Compound  Space group  Case  Method  Remark  Result
quartz (SiO2)  #154  substitutional S impurity at the O site complexed with the O self-interstitial, charge +1, spin 1/2, about C1 symmetry, nucleus: O with 1 S at 1.57 Å and 1 Si at 1.69 Å, 1.57 Å from the atom with the most spin  PBEsol on HSE06 geometries  -  isotropic ¹⁷O hyperfine constant A_iso -10.6 MHz; electron–nuclear dipolar coupling constant T for ¹⁷O (A∥ = A_iso + 2T) -38.0 MHz; eQV_zz/h at the ¹⁷O nucleus -7.87 MHz; Voronoi spin population of the atom 0.215 electrons
polar orthorhombic HfO2  #29  substitutional Ti impurity at the Hf site, charge +2, spin 1, about C1 symmetry, nucleus: O with 1 Ti at 2.07 Å, 2 Hf at 2.14 to 2.31 Å and 1 O at 2.24 Å, 2.62 Å from the atom with the most spin  r²SCAN on HSE06 geometries  a lower, rearranged state exists; the electron may be partly the host's own; in a test radical the isotropic part was over 25% off the all-electron value  isotropic ¹⁷O hyperfine constant A_iso -43.5 MHz; electron–nuclear dipolar coupling constant T for ¹⁷O (A∥ = A_iso + 2T) -35.9 MHz
β-Ga2O3  #12  substitutional Zr impurity at the Ga site complexed with the O self-interstitial, charge 0, spin 1/2, on the Ga site with 6 O at a mean 2.00 Å, about C1 symmetry, nucleus: O with 3 Ga at 1.84 to 1.94 Å, 2.19 Å from the atom with the most spin  PBEsol on HSE06 geometries  this charge is never the stable one  isotropic ¹⁷O hyperfine constant A_iso -38.5 MHz; electron–nuclear dipolar coupling constant T for ¹⁷O (A∥ = A_iso + 2T) -26.6 MHz; eQV_zz/h at the ¹⁷O nucleus 3.96 MHz; Voronoi spin population of the atom 0.159 electrons
alpha-Al2O3  -  substitutional Ga impurity at the Al site complexed with a substitutional Ga impurity at the Al site, charge +1, spin 1/2, about C1 symmetry, nucleus: O with 3 Al at 1.85 to 2.01 Å and 1 Ga at 1.89 Å, 2.89 Å from the atom with the most spin  r²SCAN on HSE06 geometries  in a test radical the isotropic part was over 25% off the all-electron value  isotropic ¹⁷O hyperfine constant A_iso -1.63 MHz; electron–nuclear dipolar coupling constant T for ¹⁷O (A∥ = A_iso + 2T) -4.82 MHz
monoclinic ZrO2  #14  substitutional Ca impurity at the Zr site complexed with a vacant O site, charge -1, spin 1/2, on the O site with 3 Zr at a mean 2.09 Å, about C1 symmetry, nucleus: O with 2 Zr at 1.99 to 2.03 Å and 1 Ca at 2.29 Å, 3.68 Å from the atom with the most spin  DD-PBE0 on HSE06 geometries  -  isotropic ¹⁷O hyperfine constant A_iso -6.45 MHz; electron–nuclear dipolar coupling constant T for ¹⁷O (A∥ = A_iso + 2T) -1.54 MHz; eQV_zz/h at the ¹⁷O nucleus 1.39 MHz; Voronoi spin population of the atom 0.022 electrons
zircon-type ZrSiO4  -  vacant Si site, charge 0, spin 1, about C1 symmetry, nucleus: O with 1 O at 1.20 Å, part of the defect and with the most spin  r²SCAN on HSE06 geometries  a lower, rearranged state exists; the state is in doubt; in a test radical the isotropic part was over 25% off the all-electron value  isotropic ¹⁷O hyperfine constant A_iso -62.7 MHz; electron–nuclear dipolar coupling constant T for ¹⁷O (A∥ = A_iso + 2T) 48.6 MHz
ordered Hf0.5Zr0.5O2  #7  substitutional N impurity at the O site complexed with a substitutional N impurity at the O site, polar orthorhombic phase, Hf and Zr in alternate (001) planes, charge +3, spin 1/2, on the O site with 2 Hf and 1 Zr at a mean 2.11 Å and the O site with 2 Hf and 2 Zr at a mean 2.19 Å, about C1 symmetry, nucleus: O with 2 Hf at 2.04 to 2.15 Å and 1 Zr at 2.18 Å, 2.61 Å from the atom with the most spin  r²SCAN on HSE06 geometries  in a test radical the isotropic part was over 25% off the all-electron value  isotropic ¹⁷O hyperfine constant A_iso -11.5 MHz; electron–nuclear dipolar coupling constant T for ¹⁷O (A∥ = A_iso + 2T) -4.43 MHz
MgO  Fm-3m  B on Mg's site next to B on Mg's site, charge -1, spin 1/2, about C2v symmetry, nucleus: O with 1 B at 1.44 Å and 4 Mg at 1.97 to 2.23 Å, 1.44 Å from the atom with the most spin, mean of 2 alike  DD-PBE0 on HSE06 geometries  -  isotropic ¹⁷O hyperfine constant A_iso -3.73 MHz; electron–nuclear dipolar coupling constant T for ¹⁷O (A∥ = A_iso + 2T) -7.35 MHz; eQV_zz/h at the ¹⁷O nucleus -4.49 MHz; Voronoi spin population of the atom 0.038 electrons
bixbyite In2O3  Ia-3  Ir on In's site, charge +3, spin 3/2, on the In site with 6 O at a mean 2.18 Å, about S6 symmetry, nucleus: O with 1 Ir at 1.93 Å and 3 In at 2.27 to 2.38 Å, 1.93 Å from the atom with the most spin, mean of 6 alike  PBEsol on HSE06 geometries  -  isotropic ¹⁷O hyperfine constant A_iso -2.32 MHz; electron–nuclear dipolar coupling constant T for ¹⁷O (A∥ = A_iso + 2T) 4.23 MHz; eQV_zz/h at the ¹⁷O nucleus -3.98 MHz; Voronoi spin population of the atom 0.164 electrons
hexagonal La2O3  -  substitutional Cu impurity at the La site, charge +2, spin 1, about C1 symmetry, nucleus: O with 5 La at 2.67 to 2.78 Å and 2 O at 2.95 to 2.98 Å, with the most spin, mean of 2 alike  HSE06 hybrid DFT  a lower, rearranged state exists  isotropic ¹⁷O hyperfine constant A_iso -19.9 MHz; electron–nuclear dipolar coupling constant T for ¹⁷O (A∥ = A_iso + 2T) -63.7 MHz; eQV_zz/h at the ¹⁷O nucleus -16.1 MHz; η_EFG 0.02; Voronoi spin population of the atom 0.897 electrons; s contribution to the site's PAW-sphere spin magnetisation 0.012 electrons
tetragonal GeO2  -  substitutional N impurity at the O site complexed with a substitutional Si impurity at the Ge site, charge 0, spin 1/2, about C2v symmetry, nucleus: O with 3 Ge at 1.89 to 1.90 Å, 2.51 Å from the atom with the most spin  HSE06 hybrid DFT  -  isotropic ¹⁷O hyperfine constant A_iso 5.50 MHz; electron–nuclear dipolar coupling constant T for ¹⁷O (A∥ = A_iso + 2T) -1.13 MHz; eQV_zz/h at the ¹⁷O nucleus 7.70 MHz; η_EFG 0.11; Voronoi spin population of the atom 0.000 electrons; s contribution to the site's PAW-sphere spin magnetisation -0.001 electrons
zircon-type HfSiO4  -  substitutional Ni impurity at the Hf site, charge 0, spin 1, about C1 symmetry, nucleus: O with 1 Si at 1.62 Å, 1 Ni at 2.12 Å and 1 Hf at 2.17 Å, 2.12 Å from the atom with the most spin  HSE06 hybrid DFT  -  isotropic ¹⁷O hyperfine constant A_iso -21.7 MHz; electron–nuclear dipolar coupling constant T for ¹⁷O (A∥ = A_iso + 2T) -3.17 MHz; eQV_zz/h at the ¹⁷O nucleus 3.52 MHz; η_EFG 0.59; Voronoi spin population of the atom 0.028 electrons; s contribution to the site's PAW-sphere spin magnetisation 0.005 electrons
rutile TiO2  P42/mnm  Co on Ti's site, charge +1, spin 1, about C1 symmetry, nucleus: O with 3 Ti at 1.90 to 2.02 Å, 2.83 Å from the atom with the most spin  DD-PBE0 on HSE06 geometries  this charge is never the stable one  isotropic ¹⁷O hyperfine constant A_iso -1.23 MHz; electron–nuclear dipolar coupling constant T for ¹⁷O (A∥ = A_iso + 2T) -1.62 MHz; Voronoi spin population of the atom 0.017 electrons
wurtzite ZnO  #186  substitutional Cu impurity at the Zn site complexed with a substitutional S impurity at the O site, charge 0, spin 1/2, about Cs symmetry, nucleus: O with 4 Zn at 1.96 to 1.98 Å, 5.33 Å from the atom with the most spin, mean of 2 alike  PBEsol on HSE06 geometries  -  isotropic ¹⁷O hyperfine constant A_iso -5.24 MHz; electron–nuclear dipolar coupling constant T for ¹⁷O (A∥ = A_iso + 2T) -1.62 MHz; eQV_zz/h at the ¹⁷O nucleus 0.62 MHz; Voronoi spin population of the atom 0.010 electrons
tetragonal SrTiO3  #140  substitutional Ir impurity at the Ti site, charge 0, spin 1/2, about C1 symmetry, nucleus: O with 2 Ti at 1.88 to 2.03 Å and 2 Sr at 2.67 to 2.69 Å, 4.44 Å from the atom with the most spin  PBEsol on HSE06 geometries  some of the distortion may be the host's own  isotropic ¹⁷O hyperfine constant A_iso -0.70 MHz; electron–nuclear dipolar coupling constant T for ¹⁷O (A∥ = A_iso + 2T) -2.03 MHz; eQV_zz/h at the ¹⁷O nucleus -0.42 MHz; Voronoi spin population of the atom 0.013 electrons